{"formula": "surface reaction CH3CH2OH_ads → CH3CH2O_ads + H_ads on Ru(0001) with 9.8 × 10¹⁴ cm⁻² of preadsorbed O", "case": "slab cell with a surface area of 1.02 nm²", "xc": "harmonic transition-state theory on rev-vdW-DF2", "remark": "this method missed its lab check on clean surfaces' barriers", "log10 of the forward rate constant in s⁻¹ (200 °C)": 2.5, "log10 of the forward rate constant in s⁻¹ (300 °C)": 4.4, "log10 of the forward rate constant in s⁻¹ (400 °C)": 5.7, "log10 of the backward rate constant in s⁻¹ (300 °C, per site at unit coverages)": 7.0}
{"formula": "SiH2Cl2* → SiH2Cl* + Cl* on Si-terminated CoSi2(111) with 9.0 Cl nm⁻² preadsorbed", "case": "slab cell with a surface area of 1.12 nm²", "xc": "harmonic transition-state theory on rev-vdW-DF2", "remark": "this method missed its lab check on clean surfaces' barriers; the surface itself rearranges; the barrier may be too high, as the path starts above the reactants' lowest state; may include a further rebuilding of the surface", "log10 of the forward rate constant in s⁻¹ (200 °C)": -24.7, "log10 of the forward rate constant in s⁻¹ (300 °C)": -18.6, "log10 of the forward rate constant in s⁻¹ (400 °C)": -14.3}
{"formula": "decomposition of AlI3* to AlI2* + I* over Al/Co-terminated CoAl(110) in the presence of preadsorbed atomic chlorine (6.6 atoms/nm²)", "case": "slab cell with a surface area of 0.91 nm²", "xc": "harmonic transition-state theory on rev-vdW-DF2", "remark": "this method missed its lab check on clean surfaces' barriers; the layer rearranges into a higher form than its reference, and a lower one may exist; the saddle has no imaginary mode on a rigid slab; may be too fast, as any rise to the separated fragments isn't counted", "log10 of the forward rate constant in s⁻¹ (200 °C)": 3.4, "log10 of the forward rate constant in s⁻¹ (300 °C)": 5.0, "log10 of the forward rate constant in s⁻¹ (400 °C)": 6.2}
{"formula": "reaction Rh(acac)(cod)* → Rh(cyclo[CH2CH2CHCHCH2CHCHCH])(acac)* + H* on Rh(211) precovered with 7.3 CO per nm²", "case": "1.78 nm² cell, acac: acetylacetonate, cod: 1,5-cyclooctadiene", "xc": "harmonic transition-state theory on rev-vdW-DF2", "remark": "this method missed its lab check on clean surfaces' barriers; may be too fast, as any rise to the separated fragments isn't counted", "log10 of the forward rate constant in s⁻¹ (200 °C)": -0.9, "log10 of the forward rate constant in s⁻¹ (300 °C)": 1.3, "log10 of the forward rate constant in s⁻¹ (400 °C)": 2.9}
{"formula": "conversion of adsorbed TiF4 and adsorbed SiH3 into adsorbed TiF3 and adsorbed SiH3F on Si/Ti-terminated Ti5Si3(0001)", "xc": "harmonic transition-state theory on optB88-vdW//rev-vdW-DF2", "remark": "the same calculation in rev-vdW-DF2 missed its lab check on barriers; the program warned about an electronic state; only an estimate, as no saddle converged", "log10 of the forward rate constant in s⁻¹ (200 °C, per site at unit coverages)": 3.5, "log10 of the forward rate constant in s⁻¹ (300 °C, per site at unit coverages)": 5.2, "log10 of the forward rate constant in s⁻¹ (400 °C, per site at unit coverages)": 6.4, "log10 of the backward rate constant in s⁻¹ (300 °C, per site at unit coverages)": 4.8}
{"formula": "reaction Al(CH3)(Cp)* → Al(CH3)* + (Cp)* on Al-terminated Ni2Al3(10-11)", "xc": "harmonic transition-state theory on rev-vdW-DF2", "remark": "this method missed its lab check on barriers", "log10 of the forward rate constant in s⁻¹ (200 °C)": 11.2, "log10 of the forward rate constant in s⁻¹ (300 °C)": 11.6, "log10 of the forward rate constant in s⁻¹ (400 °C)": 11.8, "log10 of the backward rate constant in s⁻¹ (300 °C, per site at unit coverages)": 2.7}
{"formula": "reaction AlCl3* → AlCl2* + Cl* on Al-terminated θ-CuAl2(001) precovered with 2.2 dmap per nm²", "case": "1.83 nm² cell, dmap: 1-dimethylamino-2-propoxide", "xc": "harmonic transition-state theory on r2SCAN+rVV10//rev-vdW-DF2", "remark": "the same calculation in rev-vdW-DF2 missed its lab check on clean surfaces' barriers; the surface itself rearranges; the layer rearranges into a higher form than its reference, and a lower one may exist; may be too fast, as any rise to the separated fragments isn't counted", "log10 of the forward rate constant in s⁻¹ (200 °C)": 6.5, "log10 of the forward rate constant in s⁻¹ (300 °C)": 7.5, "log10 of the forward rate constant in s⁻¹ (400 °C)": 8.3}
{"formula": "elementary step Al(C2H5)2F* → Al(C2H5)F* + C2H5* on RuAl(110) with mixed Al/Ru termination", "xc": "harmonic transition-state theory on RPBE//rev-vdW-DF2", "log10 of the forward rate constant in s⁻¹ (200 °C)": 12.6, "log10 of the forward rate constant in s⁻¹ (300 °C)": 12.7, "log10 of the forward rate constant in s⁻¹ (400 °C)": 12.7, "log10 of the backward rate constant in s⁻¹ (300 °C, per site at unit coverages)": 10.2, "log10 of the reaction probability per collision from the gas (300 °C)": -1.0}
{"formula": "the reaction CH3OH* → CH3O* + H* on Ir(111) precovered with 2.9 CH2CHCH2 per nm²", "case": "1.03 nm² cell", "xc": "harmonic transition-state theory on optB88-vdW//rev-vdW-DF2", "remark": "the same calculation in rev-vdW-DF2 missed its lab check on clean surfaces' barriers", "log10 of the forward rate constant in s⁻¹ (200 °C)": 7.1, "log10 of the forward rate constant in s⁻¹ (300 °C)": 7.8, "log10 of the forward rate constant in s⁻¹ (400 °C)": 8.4, "log10 of the backward rate constant in s⁻¹ (300 °C, per site at unit coverages)": 8.2}
{"formula": "reaction Ta(Cp)* + H* → Ta* + CpH* on N-terminated ε-TaN(10-11)", "xc": "harmonic transition-state theory on RPBE//rev-vdW-DF2", "remark": "only an estimate, as no saddle converged", "log10 of the forward rate constant in s⁻¹ (200 °C, per site at unit coverages)": -29.9, "log10 of the forward rate constant in s⁻¹ (300 °C, per site at unit coverages)": -22.2, "log10 of the forward rate constant in s⁻¹ (400 °C, per site at unit coverages)": -16.7, "log10 of the backward rate constant in s⁻¹ (300 °C, per site at unit coverages)": 0.5}
{"formula": "the reaction SiBrI3* → SiI3* + Br* on Si-terminated hexagonal MoSi2(10-11)", "xc": "harmonic transition-state theory on rev-vdW-DF2", "remark": "this method missed its lab check on barriers", "log10 of the forward rate constant in s⁻¹ (200 °C)": 5.6, "log10 of the forward rate constant in s⁻¹ (300 °C)": 6.8, "log10 of the forward rate constant in s⁻¹ (400 °C)": 7.7, "log10 of the reaction probability per collision from the gas (300 °C)": -4.8}
{"formula": "dissociation of adsorbed HCHO into adsorbed CH2 and O on (CH3)3CN-precovered Mo(110) (2.9 (CH3)3CN per nm²)", "case": "slab cell with a surface area of 1.75 nm²", "xc": "harmonic transition-state theory on RPBE//rev-vdW-DF2", "log10 of the forward rate constant in s⁻¹ (200 °C)": 8.4, "log10 of the forward rate constant in s⁻¹ (300 °C)": 9.3, "log10 of the forward rate constant in s⁻¹ (400 °C)": 9.9, "log10 of the backward rate constant in s⁻¹ (300 °C, per site at unit coverages)": -6.1}